Simulation summary

DFT (r2SCAN) run on Pd₈Sn₂As in P4/mmm finished: states at the Fermi level = 0.41 per eV per atom
DFT (r2SCAN) run on TlAlIrO₆ in P-31c finished: mean Bader basin volume (Tl) = 15.6 Å³, mean Bader basin volume (Al) = 3.1 Å³, mean Bader basin volume (Ir) = 10.6 Å³, mean Bader basin volume (O) = 12.4 Å³
r²SCAN+U run on Ca2ZnFeSi4O12 in C2 finished: field gradient Vzz (Zn) = 1.25 ×10²¹ V/m², field gradient's asymmetry (Zn) = 0.22, quadrupole coupling size (Zn) = 3.68 MHz, highest NQR line (Zn) = 1.09 MHz, field gradient Vzz (Fe) = 20.1 ×10²¹ V/m², field gradient's asymmetry (Fe) = 0.15
DFT (r2SCAN) run on LiBr₇ in P-1 finished: r2SCAN gap without the coupling = 1.49 eV